DFT results

Task: estimate the HSE06 hybrid DFT result for C$_{\mathrm{Si}}$–F$_{\mathrm{C}}$ in 4H-SiC (4H polytype, charge 0, spin 1/2, on the hexagonal site of Si and the quasi-cubic site of C, about Cs symmetry, nucleus: Si with 4 C at 1.89 to 1.93 Å, 3.02 Å from the atom with the most spin, mean of 2 alike).
Answer: Voronoi spin population of the atom 0.013 electrons, integrated s spin density inside the atomic PAW sphere 0.003 electrons, p-projected spin magnetization within the atom's PAW sphere 0.004 electrons and d-orbital spin population in the atom's PAW sphere 0.002 electrons

Task: estimate the DD-PBE0 on HSE06 geometries result for Y$_{\mathrm{La}}$–V$_{\mathrm{O}}$ in hexagonal La$_{2}$O$_{3}$ (charge +1, spin 1/2, on the O site with 6 La at a mean 2.73 Å, about Cs symmetry, nucleus: La with 6 O at 2.30 to 2.72 Å, with the most spin, mean of 2 alike).
Answer: Voronoi spin population of the atom 0.126 electrons